Calculated properties

* Q³ α-cristobalite SiO2(101) surface (4.9 SiOH nm⁻²), band of the antisymmetric Si-O stretch of O bonded to two Si (one mode per cell) at the reacting site after the step O-H* + SiMe2(NMe2)2 → O-SiMe2(NMe2)* + HNMe2, lateral cell size 1.6 nm²: PBEsol (remark: not checked against measurements; the product may have lower forms; rough, from few k-points) in-plane IR intensity per cell (x + y) 130 km/mol
* Si(111), with one OH on each top Si atom, band of the torsion of OH bonded to Si (mixed with the motion of the slab's own bonds; 6 modes per cell), 1.2 nm² cell: rev-vdW-DF2 (remark: not checked against measurements; an idealized termination) IR intensity per cell from the dynamic dipole normal to the surface 0.0 km/mol